DFT results

Ge₅Sn (P3m1, trigonal), neutral Ge vacancy (V_Ge) (site 4 of 5), supercell size: 24 atoms by PBEsol => average outward displacement of the defect's nearest neighbors -0.430 Å, largest displacement magnitude among host-lattice atoms 1.045 Å
TiZnTe₄ (P2/m, monoclinic), neutral Te vacancy (V_Te) (4-fold site), supercell size: 24 atoms by PBEsol => average outward displacement of the defect's nearest neighbors 0.279 Å, largest displacement magnitude among host-lattice atoms 0.658 Å
ordered Hf₀.₅Zr₀.₅O₂ (P-4m2, tetragonal), neutral Hf vacancy (V_Hf), supercell size: 24 atoms by PBEsol => average outward displacement of the defect's nearest neighbors 0.063 Å, largest displacement magnitude among host-lattice atoms 0.260 Å
TiIrO₄ (Cmmm, orthorhombic), neutral Ti vacancy (V_Ti), supercell size: 24 atoms by PBEsol => average outward displacement of the defect's nearest neighbors 0.154 Å, largest displacement magnitude among host-lattice atoms 0.199 Å
AlGaB₂P₄ (P3m1, trigonal), neutral Al-on-B antisite defect (Al_B) (site 1 of 2), supercell size: 32 atoms by PBEsol => average outward displacement of the defect's nearest neighbors 0.222 Å, largest displacement magnitude among host-lattice atoms 0.299 Å
Na₃BiO₄ (P2/c, monoclinic), neutral Bi vacancy (V_Bi), supercell size: 32 atoms by r²SCAN => average outward displacement of the defect's nearest neighbors 0.224 Å, largest displacement magnitude among host-lattice atoms 0.310 Å
BiSb3SeTe5 (Cm), neutral Sb-on-Te antisite (site 3 of 5), 30-atom cell by r2SCAN+D3(BJ) => average outward displacement of the defect's nearest neighbors -0.090 Å, largest displacement magnitude among host-lattice atoms 0.178 Å
MnP-type PdSi (Pnma), neutral Si-on-Pd antisite, 32-atom cell by r²SCAN => average outward displacement of the defect's nearest neighbors 0.029 Å, largest displacement magnitude among host-lattice atoms 0.109 Å
CsCd4As3 (R-3m), neutral Cd vacancy (4-fold site), 32-atom cell by r²SCAN => average outward displacement of the defect's nearest neighbors 0.032 Å, largest displacement magnitude among host-lattice atoms 0.349 Å
ordered Si₁.₅Ge₁.₅N₄ (Pm, monoclinic), neutral Si-on-Ge antisite defect (Si_Ge) (site 2 of 3), supercell size: 28 atoms by PBE => average outward displacement of the defect's nearest neighbors -0.084 Å, largest displacement magnitude among host-lattice atoms 0.093 Å
copper indium diselenide (CuInSe₂) (P3m1, trigonal), neutral Cu-on-In antisite defect (Cu_In), supercell size: 36 atoms by PBE => average outward displacement of the defect's nearest neighbors -0.192 Å, largest displacement magnitude among host-lattice atoms 0.221 Å
ordered W₀.₅Mo₀.₅O₃ (P4mm, tetragonal), neutral O vacancy (V_O) (next to 1 W), -1.5% biaxial strain in the (001) plane, 32-atom supercell by PBE => average outward displacement of the defect's nearest neighbors 0.598 Å, largest displacement magnitude among host-lattice atoms 0.598 Å
LaNiSi (I4₁md, tetragonal), neutral Si-on-Ni antisite defect (Si_Ni), supercell size: 30 atoms by PBE => average outward displacement of the defect's nearest neighbors 0.045 Å, largest displacement magnitude among host-lattice atoms 0.070 Å
ordered Al₀.₇₅In₀.₂₅N (Pm-3m, cubic), neutral Al vacancy (V_Al), supercell size: 32 atoms by LDA => average outward displacement of the defect's nearest neighbors 0.181 Å, largest displacement magnitude among host-lattice atoms 0.197 Å
ordered Mg₀.₅Zn₀.₅O (P-4m2, tetragonal), neutral O vacancy (V_O), supercell size: 32 atoms by PBE => average outward displacement of the defect's nearest neighbors -0.090 Å, largest displacement magnitude among host-lattice atoms 0.242 Å
magnesia (MgO), neutral O vacancy (V_O), supercell size: 54 atoms by PBE => average outward displacement of the defect's nearest neighbors 0.012 Å, largest displacement magnitude among host-lattice atoms 0.012 Å
HfTe2 (P-3m1), neutral Hf vacancy, 27-atom cell by PBE+D3(BJ) => average outward displacement of the defect's nearest neighbors -0.013 Å, largest displacement magnitude among host-lattice atoms 0.030 Å
HfTaNbC₃ (P3m1, trigonal), neutral Ta vacancy (V_Ta), supercell size: 24 atoms by PBE => average outward displacement of the defect's nearest neighbors 0.060 Å, largest displacement magnitude among host-lattice atoms 0.080 Å
Al₃Sn (I4/mmm, tetragonal), neutral Al vacancy (V_Al) (site 1 of 2), supercell size: 32 atoms by r²SCAN => average outward displacement of the defect's nearest neighbors -0.044 Å, largest displacement magnitude among host-lattice atoms 0.334 Å
zinc telluride (ZnTe), neutral Zn-on-Te antisite defect (Zn_Te), supercell size: 32 atoms by PBE => average outward displacement of the defect's nearest neighbors -0.081 Å, largest displacement magnitude among host-lattice atoms 0.081 Å
ordered Ge₀.₇₅Si₀.₂₅ (P3m1, trigonal), neutral Si vacancy (V_Si) (site 2 of 3), supercell size: 48 atoms by PBEsol => average outward displacement of the defect's nearest neighbors -0.335 Å, largest displacement magnitude among host-lattice atoms 0.641 Å
NbWS₂Se₂ (P-6m2, hexagonal), neutral W vacancy (V_W), supercell size: 24 atoms by PBE+D3(BJ) => average outward displacement of the defect's nearest neighbors 0.053 Å, largest displacement magnitude among host-lattice atoms 0.094 Å
TiTaAl₆ (P4/mmm, tetragonal), neutral Ta vacancy (V_Ta), supercell size: 32 atoms by r²SCAN => average outward displacement of the defect's nearest neighbors -0.007 Å, largest displacement magnitude among host-lattice atoms 0.123 Å
Mg₅ZnS₆ (C2/m, monoclinic), neutral Mg vacancy (V_Mg) (site 1 of 3), supercell size: 24 atoms by r²SCAN => average outward displacement of the defect's nearest neighbors 0.042 Å, largest displacement magnitude among host-lattice atoms 0.060 Å